Calculations on the band of the rock of SiH2 bonded to N and O (one mode per cell) at the reacting site before the step O-SiH2(NEt2)* + H2O → O-SiH2(OH)* + HNEt2 (earlier: SiH2(NEt2)2 binds at O-H and loses NEt2 as HNEt2) on amorphous InGaZnO4 surface carrying 6.9 × 10¹⁴ OH/cm² (1.2 nm² surface cell) with r2SCAN+rVV10 (remark: one small patch, and a learned potential made the glass) yield a fraction of the band's vibrational character from the assigned motion of 56 %.
With r2SCAN, we obtain for Cl on Te's site next to P on Te's site in ZnTe [F-43m] (charge 0, Cs symmetry, local vibrational mode: the 6th highest of 9, mostly of atoms other than the defect's P and Cl, in a phonon gap) (remark: its lab check passed, but had no case like this) a harmonic ν̃(³⁷Cl) − ν̃(³⁵Cl) with the defect's Cl substituted of -0.1 cm-1.
Calculations on the surface reaction WCl6* → WCl5* + Cl* on silicon-terminated tetragonal WSi2(112) precovered with 3.2 N(CH3)2/nm² (supercell area of 1.24 nm²) with harmonic transition-state theory on r2SCAN+rVV10//rev-vdW-DF2 (remark: the same calculation in rev-vdW-DF2 missed its lab check on clean surfaces' barriers; any barrier to entering the layer is left out; may be too fast, as any rise to the separated fragments isn't counted) yield a log10 of the unblocked reaction probability per gas-surface encounter at 300 °C (no blocking by the layer) of 0.0.
Calculations on MgO:Zn (rock salt, 1 Zn_Mg in 16 f.u.) (stress-free, space group Im-3m) with r2SCAN+rVV10 (remark: not checked against measurements) yield a fraction of O character at the top of the valence band of 0.82, a fraction of Zn character at the top of the valence band of 0.16, an O-projected weight of the conduction band edge of 0.48, a Mg-projected weight of the conduction band edge of 0.35 and a Zn-projected weight of the conduction band edge of 0.16.
Calculations on cleavage on the (0001) plane of IrAl3 [P63/mmc] (Na3As-type structure, cut between atomic planes 1.24 Å apart, with Al outermost on both sides) with r2SCAN (remark: not checked against measurements; r2SCAN probably overstates the clean faces' magnetism) yield an unrelaxed cleavage energy (total for both faces) of 3.21 J/m², a theoretical cohesive strength for rigid-block separation of 24.0 GPa, a separation δ at maximum traction of 0.56 Å and a rigid decohesion energy per bond crossing the cleavage plane of 0.63 eV.
With transition-state theory on r2SCAN+rVV10, we obtain for the ligand transfer F* + Al(C2H5)3 → C2H5* + AlF(C2H5)2, which hands C2H5 to a top Si atom (originally bonded to 3 O and 1 F) on non-crystalline SiO2 with 4.1 F atoms per square nanometre (1.45 nm² supercell) (remark: this method missed its lab check on barriers; a higher saddle may lie on the way; one patch of a glass that a learned potential made; the surface is metastable, as it has a lower form) a log10 of the kinetic constant in s⁻¹ for the adsorbed molecule passing over the barrier at 150 °C of 1.4, a log10 of the kinetic constant in s⁻¹ for the adsorbed molecule passing over the barrier at 250 °C of 3.4 and a log10 of the kinetic constant in s⁻¹ for the adsorbed molecule passing over the barrier at 350 °C of 4.7.
With r2SCAN, we obtain for Rh on Y's site in YAG (Y3Al5O12) [Ia-3d] (remark: the spin is unsure) a number of unpaired electrons (q = +2) of 0.0, a number of unpaired electrons (q = +1) of 1, a number of unpaired electrons (q = 0) of 2, a number of unpaired electrons (q = -1) of 3, a number of unpaired electrons (q = -2) of 0.0 and a Rh local moment for q = +1 (PAW sphere) of 0.71 μ_B.
Calculations on a single H adatom on the Os(0001) surface with r2SCAN+rVV10 (remark: not checked against measurements) yield an adatom adsorption energy, E_ads = E(slab+atom) − E(slab) − E(atom) of -2.956 eV.
Calculations on interstitial B in rhombohedral Bi2Se3 [R-3m] with r2SCAN+rVV10 yield a r_min(B–Se), charge state q = +3 of 2.07 Å and a r_min(B–Se), charge state q = +1 of 2.08 Å.
With PBEsol on HSE06 geometries, we obtain for Ni on the Zr site (Ni_Zr) in monoclinic O2Zr [P21/c] (charge +2, spin 1, about C1 symmetry, nucleus: O with 3 Zr at 2.15 to 2.23 Å, 2.57 Å from the atom with the most spin) (remark: a lower, rearranged state exists) an isotropic hyperfine parameter a for ¹⁷O of -12.8 MHz, an electron–nuclear dipolar coupling constant T for ¹⁷O (A∥ = A_iso + 2T) of -41.9 MHz, a nuclear quadrupole coupling constant of ¹⁷O of -7.64 MHz and an atomic spin population (Voronoi partitioning) of 0.546 electrons.
With DD-PBE0 on HSE06 geometries, we obtain for the Lu–Sc complex (Lu_Hf–Sc_Hf) in monoclinic HfO2 [P21/c] (charge -1, spin 1/2, about C1 symmetry, nucleus: Sc with 7 O at 2.06 to 2.25 Å, part of the defect, 2.1 Å from the atom with the most spin) (remark: transition-metal guests' couplings missed their lab check; this charge is never the stable one) an isotropic ⁴⁵Sc hyperfine coupling constant A_iso of -14.5 MHz and a b(⁴⁵Sc) (where A∥ = a + 2b) of 0.46 MHz.
With transition-state theory with Eckart tunneling on r2SCAN-D4//ωB97X-D3(BJ), we obtain for the gas-phase formation of Ni(PH2)Cl and HCl from NiCl2 and PH3 by protonolysis (remark: the same calculation in ωB97M-V missed its lab check on rates) a log10 k_HPL at 100 °C (k in cm³/molecule/s) of -21.5, a log10 k_HPL at 200 °C (k in cm³/molecule/s) of -19.5, a log10 k_HPL at 300 °C (k in cm³/molecule/s) of -18.1 and a log10 k_HPL at 400 °C (k in cm³/molecule/s) of -17.1.
Calculations on the Ga–Mo complex (Ga_In–Mo_In) in bixbyite In2O3 (minimum-energy configuration at every charge state) with r2SCAN (remark: its two charges lie on unlike sites or axes; one charge would lose its carrier to a band; not checked against measurements) yield a (2+/+) thermodynamic transition level above the valence band edge of 1.85 eV, a linear pressure coefficient of ε(+2/+1) − E_VBM of -11 meV/GPa and a pressure coefficient of the (+2/+1) transition level relative to the conduction band, as depth below the CBM of 45 meV/GPa.
With ωB97X-D3(BJ), we obtain for the product complex of the gas-phase ligand exchange WO2Cl2 + In(CH3)3 → WO2(CH3)Cl + In(CH3)2Cl (singlet) a separation of the indium and chlorine atoms between which the reaction forms a bond of 2.56 Å and a Mayer bond index of the In-Cl bond that the reaction creates of 0.47.
Calculations on an O atom (of a hydroxyl; neighbours Ga at 2.02 Å (which has 5 O), Ga at 2.03 Å (5 O); H at 0.973 Å; 0.97 Å from the defect) at interstitial H (charge -1; as a hydroxyl; nearest metals Ga at 2.3 Å, Ga at 2.5 Å, Ga at 2.6 Å, Ga at 2.7 Å and Ga at 2.9 Å) in amorphous In-Ga-O with In:Ga = 1:5 with HSE06 on r2SCAN geometries (remark: such values missed their lab check; a learned potential made the glass; metals trap two of the electrons, and in HSE06 such forms are almost never as stable as charge +1; includes a lasting rearrangement of the glass) yield a C_Q (e²qQ/h) of ¹⁷O of -5.66 MHz and an electric field gradient asymmetry parameter of 0.27.
Calculations on Ga on the Zr site (Ga_Zr) in orthorhombic O3PbZr with r2SCAN (remark: this charge state isn't settled) yield a Bader charge of the Ga atom in charge state +1 of 1.99 e and a Bader charge of the Ga atom in charge state -1 of 1.99 e.
With PBEsol, we obtain for a Cl monomer on bare InAs(110) (remark: not checked against measurements) an adatom adsorption energy, E_ads = E(slab+atom) − E(slab) − E(atom) of -2.585 eV.
Calculations on aqueous Ge-O scission with HF2⁻ as the etching species (Ge(SiH3)3-OH cluster for SiGe) (3 additional explicit water molecules, 1 M etchant, associative mechanism) with r2SCAN-D4/SMD//B3LYP-D4 (remark: this method missed its lab check; no saddle was found, so a constrained structure stands in for it) yield a Gibbs energy at 25 °C of the second transition state, where the germanium–oxygen bond breaks, referenced to infinitely separated reactants of 31.8 kJ mol⁻¹.
With PBEsol on HSE06 geometries, we obtain for Pb on Al's site in α-Al2O3 [R-3c] (charge 0, spin 1/2, about C3 symmetry, nucleus: Al with 6 O at 1.88 to 1.96 Å, 2.96 Å from the atom with the most spin) an e²qQ/h of ²⁷Al of 1.96 MHz and an atomic spin population (Voronoi partitioning) of -0.001 electrons.
With CCSD(T)//ωB97X-D3(BJ), we obtain for the gas-phase ion-pair formation e⁻ + MgCl(NHtBu) → MgCl⁻ + NHtBu⁺ (rearranged) + e⁻ (remark: not checked against measurements) a 0 K thermochemical limit for the reaction of 6.84 eV.
With LDA, we obtain for Sc-doped antipolar orthorhombic Pbca Hf0.75Zr0.25O2 with 12.5% Sc on the cation sites and 3.12% charge-compensating O vacancies on the O sites (0 GPa, Hf21Zr7Sc4O62 quasirandom supercell, single configuration) (remark: not checked against measurements) an energy relative to the polar orthorhombic Pca2_1 phase of -4.5 meV per formula unit.
Calculations on F-precovered Rh(111) (11.9 F per nm²) with adsorbed HCO (supercell area of 1.01 nm²) with optB88-vdW//rev-vdW-DF2 (remark: the same calculation in rev-vdW-DF2 missed its lab check on clean surfaces; an adsorbed state may be short-lived) yield a formation energy taking CH4(g), H2O(g) and H2(g) as reference states of 1.96 eV and a ΔΔE_ads vs. clean surface (positive = weaker binding) of 0.78 eV.
Calculations on Li-B co-doped h-BN-like ZnO (8.33% Li, 8.33% B of cation sites), constrained to be planar (0 GPa, Zn40Li4B4O48 quasirandom supercell, single configuration) with r2SCAN+rVV10 yield an effective coordination number of Zn of 4.1, an average bond distance of Zn to its bonded neighbors of 1.999 Å, an effective coordination number of Li of 3.8, an average bond distance of Li to its bonded neighbors of 1.962 Å, an effective coordination number of B of 2.7 and an average bond distance of B to its bonded neighbors of 1.371 Å.
With DD-PBE0, we obtain for a water molecule added to amorphous gallium–zinc oxide (Ga:Zn = 5:1), either intact or as two hydroxyl groups (at a site beside a void where it rests at charge 0 as a whole molecule, with O bonded to Ga at 2.14 Å) (remark: a learned potential made the glass; not checked against measurements, and a related check on crystals missed; one site in one model) an energy difference ΔE (two hydroxyls minus intact molecule) of 0.04 eV.
Calculations on Ru(acac)2(CO)2 adsorbed on Ru(10-15) precovered with 1.2 acac per nm² (1.69 nm² cell, acac: acetylacetonate) with RPBE//rev-vdW-DF2 (remark: the same calculation in rev-vdW-DF2 missed its lab check on clean surfaces) yield a surface binding energy of the adsorbate, Eb (negative if bound) of 1.72 eV.
With PBE0-D3(BJ)//ωB97X-D3(BJ), we obtain for the gas-phase oxidative addition Cu(hfac) + H2O → CuH(hfac)(OH) (hfac: hexafluoroacetylacetonate) (remark: the same calculation in ωB97M-V missed its lab check on transition metals' reaction enthalpies; a species has a lower, rearranged form) an enthalpy change from reactants to products at 298 K of 108.4 kJ mol⁻¹.
With PBEsol on HSE06 geometries, we obtain for a Si vacancy (charge 0; spin moment 2 μB; 7.3 Å into the Si0.75Ge0.25 from the Si0.75Ge0.25/SiO2 interface at the channel's upper face; nearest its centre are Ge at 2.0 Å, Si at 2.1 Å and Ge at 2.3 Å) in a stack of HfO2/SiO2 on Si0.75Ge0.25(001) strained to Si (remark: atoms' shifts narrowly missed their lab check; one small model of the interface; the alloy is an ordered stand-in) a defect-induced Si 2p core-level binding energy shift (initial-state approximation, mean of 4 atoms at 3.8 Å from the defect centre, lower-valued of 2 groups there) of -0.04 eV, a defect-induced ΔEB(Si 2p) (initial state, one atom 3.8 Å from the defect center, higher of 2 distinct values there) of 0.01 eV, a defect-induced Si 2p core-level binding energy shift (initial-state approximation, mean of 4 atoms at 3.9 Å from the defect centre, lower-valued of 2 groups there) of -0.08 eV, a defect-induced ΔEB(Si 2p) (initial state, one atom 3.9 Å from the defect center, higher of 2 distinct values there) of -0.04 eV and an initial-state shift in the 2p binding energy of one silicon atom caused by the defect centered 4.4 Å away of -0.05 eV.
With LAK on r2SCAN geometries, we obtain for a Ga atom (bonded to 4 O; 3.90 Å from the defect) at an O vacancy holding one H (charge +1; as H on metal; the missing O was bonded to 1 In and 2 Ga; nearest metals Ga at 1.8 Å, Ga at 2.2 Å, In at 3.3 Å, In at 3.4 Å and Ga at 3.5 Å) in amorphous In-Ga-Zn oxide (In:Ga:Zn = 1:2:1) (remark: such values missed their lab check; a learned potential made the glass) a C_Q(⁷¹Ga) of 15.8 MHz.
With HSE06 on r2SCAN geometries, we obtain for an O atom (of a hydroxyl; neighbours Ga at 2.00 Å (which has 5 O), Ga at 2.14 Å (6 O), In at 2.32 Å (5 O); H at 0.987 Å; 0.99 Å from the defect) at interstitial H (charge -1; as a hydroxyl; nearest metals Ga at 2.5 Å, Ga at 2.5 Å, Ga at 2.5 Å, Ga at 2.6 Å and In at 2.8 Å) in amorphous In-Ga-O with In:Ga = 1:2 (remark: such values missed their lab check; a learned potential made the glass; metals trap two of the electrons, and in HSE06 such forms are almost never as stable as charge +1; includes a lasting rearrangement of the glass) a C_Q (e²qQ/h) of ¹⁷O of -4.02 MHz and an electric field gradient asymmetry parameter of 0.56.
Calculations on the removal of one surface atom as GeBr(g) on partially Br-substituted Ge(111):H (one H per top Ge atom, 0.8 H nm⁻² exchanged for Br) (1.25 nm² supercell) with r2SCAN+rVV10 (remark: not checked against measurements; an upper bound) yield an energy cost of removal at the easiest site found, with any ligands abstracted from the surface of 5.06 eV.
Calculations on Si on the S site (Si_S) in 1T-HfS2 [P-3m1] with r2SCAN+rVV10 (remark: the spin is unsure) yield a number of unpaired electrons (q = +4) of 0.0, a number of unpaired electrons (q = +3) of 1, a number of unpaired electrons (q = 0) of 2, a number of unpaired electrons (q = -1) of 1 and a number of unpaired electrons (q = -2) of 0.0.
With PBEsol ΔSCF on r2SCAN geometries, we obtain for the In–Ti complex (In_Ga–Ti_Ga) in beta-Ga2O3 (charge +1, on the Ga site with 6 O at 1.94 to 2.07 Å, atom: In with 6 O at 2.06 to 2.22 Å, part of the defect) (remark: such values missed their lab check, which had only other elements) an In 3d BE shift referenced to the indium-on-gallium defect with charge 0 of 0.49 eV.